Computed values

AlN (aluminum nitride) in P6_3mc, #186, In solute atom at an Al lattice site near the I2 SF on (0001), charge 0
functional: PBEsol on r2SCAN geometries
remark: not checked against measurements
E_seg at the site nearest the fault plane, negative for binding: -0.180 eV

a-Al2O3 slab with 7.2 surface OH per nm², reaction [CH3O3S]* + MoCl5 → Cl* + [CH3O3S]MoCl4 at a full inhibitor layer of methanesulfonic acid (bound by MeSO3H + OH* → CH3SO3* + H2O; 3.6 per nm²), less one molecule per cell,, 1.11 nm² cell
functional: r2SCAN+rVV10
remark: not checked against measurements; from a constrained structure, not a true saddle; one patch of a glass that a learned potential made; the slab has a lower form
transition-state energy relative to the separated reactants: -0.14 eV
barrier height measured from the adsorbed state: 0.99 eV